Computed values

Formula, Symmetry, Case, Functional, Result, measured
HfLi₃Na₅O₆, R3, -, SevenNet-0 (machine-learned potential), volume 12.2 Å³ per atom, -
rutile vanadium(IV) oxide, P4₂/mnm, "bismuth substitutional on vanadium (Bi_{V}), +2.4% equibiaxial strain parallel to (001), Bi doping level 25%", WC, density of states within about 0.4 eV of the Fermi level 0.439 states/eV per atom; spin polarisation near the Fermi level 78.96 %; net spin moment of the cell 2.011 μB; largest spin moment on one atom 0.848 μB, -
CaGeSr, Pnma, "(0 0 1) face, 4.6 Å thick film", DFT (PBE), electron affinity 2.16 eV, -
InH3O3, P63/m, -, SevenNet-l3i5+D3(BJ) (machine-learned potential), formation energy -1.18 eV per atom, InH3O3 (Im-3): formation enthalpy -895 kJ/mol (298 K)